Ba2SiAs2 [P21/c]; hybrid DFT (HSE06); calculated Eg 0.79 eV
Zr4AuC2S [P-6m2]; DFT (r2SCAN); EFG Vzz (C) 0.22 ×10²¹ V/m²; EFG asymmetry (C) 0.00; EFG Vzz (S) 2.61 ×10²¹ V/m²; EFG asymmetry (S) 0.00; size of the S NMR quadrupolar coupling CQ 4.37 MHz; highest ν_NQR(S) 2.19 MHz
Cs3NpSe4 [Cmmm]; r2SCAN+rVV10 shifted to the HSE06 gap; index of refraction along a at a wavelength of 589 nm 2.26; refractive index for 589 nm light polarised parallel to the b-axis 2.44; c-axis refractive index at 589 nm 2.54
Cs2PuTa3O12 [R-3m]; DFT (r2SCAN); heat of formation -2.82 eV/atom
CoRhIr [Imm2]; DFT (r2SCAN); unscreened intraband plasma energy 5.72 eV; minimum Drude plasma frequency over polarization directions 5.02 eV; localised surface plasmon Q factor (−ε1/ε2) for 633 nm light 0.42; solar absorptance αs (opaque) 25 %; luminous transmittance of a 10 nm thick film 9 %; width of the energy range where the principal components of Re ε differ in sign 0.00 eV
La8CoNi2 [C2/m]; DFT (r2SCAN); C11 37.5 GPa; C12 15.3 GPa; C13 18.5 GPa; C22 67.1 GPa; C23 18.5 GPa; C33 32.5 GPa
Ni5(Se2O5)2(HSeO3)2Cl4 [C2/c]; r2SCAN+U; energy separation between the spin-up and spin-down valence band maxima 0.22 eV; opposite-spin conduction band edge above the CBM 0.12 eV
NaAgIrF6 [P-31c]; DFT (r2SCAN); magnetisation μ0M 0.088 T